Within r2SCAN, Ti2Pd5Pt (Pbam, no. 55) is found to have a mean Bader basin volume (Ti) of 9.4 Å³, a mean Bader basin volume (Pd) of 16.2 Å³ and a mean Bader basin volume (Pt) of 18.6 Å³.
Within r²SCAN+rVV10 shifted to the HSE06 gap, C5H10ClNO (P212121) is found to have a refractive index at 589 nm (along a) of 1.59, a refractive index at 589 nm (along b) of 1.73 and a refractive index at 589 nm (along c) of 1.57.
Within r2SCAN, Li3NiCr3S8 (R-3m, no. 166) is found to have an energy above hull of 48 meV/atom, a cohesive energy of 3.98 eV/atom and a density of 3.31 g/cm³.
Sr2YMnO5 (Cmc21, no. 36) was studied in r²SCAN+U, where its hole mass (along c) equals 2.7 m_e, its hole mass (along a) equals 5.2 m_e and its hole mass (along b) equals 29 m_e.
Within r²SCAN+rVV10, Ra2Ca2Bi2S (I4/mmm) is found to have a mean Bader charge (Ra) of 1.32 e, a mean Bader charge (Ca) of 1.42 e, a mean Bader charge (Bi) of -1.95 e and a mean Bader charge (S) of -1.57 e.
Sr6Os2ON6 (R-3, no. 148) was studied in r2SCAN, where its electrons outside the atoms per formula unit equals 0.21.
ZrTiNb (C2/m, no. 12) was studied in r2SCAN, where its resistivity times mean free path along worst axis equals 18.9 ×10⁻¹⁶ Ω m².
triniobium octachloride (P-3m1, no. 164) was studied in r²SCAN+rVV10, where its mean Bader basin volume (Nb) equals 13.2 Å³ and its mean Bader basin volume (Cl) equals 25.2 Å³.
AgCuCl6 (P-1) was studied in r²SCAN+rVV10, where its electrons per atom (filled shells, Ag 4d) equals 9.5, its band centre from the valence band top (filled shells, Ag 4d) equals -3.46 eV, its electrons per atom (filled shells, Cu 3d) equals 9.4, its band centre from the valence band top (filled shells, Cu 3d) equals -2.33 eV, its electrons per atom (filled shells, Cl 3p) equals 5.3 and its band centre from the valence band top (filled shells, Cl 3p) equals -2.89 eV.
CePt2GaSi (P4/nmm) was studied in r2SCAN, where its sizes of spin moments (with spin-orbit coupling, Ce) equals 0.85 μB.
Within r2SCAN, Li2Ti2NiPdGa2 (P-4m2, no. 115) is found to have a quadrupole coupling size (Ni) of 0.553 MHz, a highest NQR line (Ni) of 0.276 MHz, a field gradient Vzz (Ga) of -0.51 ×10²¹ V/m², a field gradient's asymmetry (Ga) of 0.05, a quadrupole coupling size (Ga) of 2.10 MHz and a highest NQR line (Ga) of 1.05 MHz.
Y10Ge3Te3 (P-62m, no. 189) was studied in r2SCAN, where its electrons per atom (filled shells, Y 4d) equals 2.2, its band centre from the Fermi level (filled shells, Y 4d) equals -2.02 eV, its electrons per atom (filled shells, Ge 4s) equals 1.4, its band centre from the Fermi level (filled shells, Ge 4s) equals -8.56 eV, its electrons per atom (filled shells, Ge 4p) equals 3.2 and its band centre from the Fermi level (filled shells, Ge 4p) equals -2.20 eV.
Within HSE06, Lu6Si4O17 (P2/c) is found to have a calculated least direct gap of 6.25 eV, a calculated band gap with spin-orbit coupling of 6.23 eV and a calculated least direct gap with spin-orbit coupling of 6.23 eV.
Within r2SCAN, Sc2RhPt (Fm-3m, no. 225) is found to have a unscreened plasma energy of free electrons of 6.54 eV, a lowest plasmon of 12.08 eV, a plasmonic quality −ε1/ε2 at 633 nm of 0.97, a sunlight absorbed by an opaque piece of 37 %, a daylight through a 10 nm film of 57 % and a mean interband ε2 from 800 to 2500 nm of 17.
Within r2SCAN, ordered CaRuGe0.5Si0.5 (P4mm, no. 99) is found to have a mean Bader charge (Ca) of 1.35 e, a mean Bader charge (Ru) of -0.89 e, a mean Bader charge (Ge) of -0.69 e and a mean Bader charge (Si) of -0.22 e.
Within r²SCAN+U, Ba2Mn2AlF11 (P32, no. 145) is found to have an energy of formation of -3.66 eV per atom.